{"formula": "HfS3", "sg": "P21/m", "case": "under +1.5% of biaxial strain in the (001) plane", "xc": "r2SCAN0", "theoretical largest Eg near the Fermi energy [eV]": 2.981, "theoretical ε(lowest unoccupied) − ε(highest occupied) [eV]": 2.981, "experiment": "unstrained HfS3 (ZrSe3 type, P21/m): optical gap 2.8 eV (optical absorption)"}
{"formula": "TiMg2GeO6", "sg": "R3", "case": "substitutional gold on the magnesium site (site 1 of 2), 1-in-8 replacement", "xc": "DFT (PBE)", "remark": "doubtful", "theoretical largest Eg near the Fermi energy [eV]": 1.149}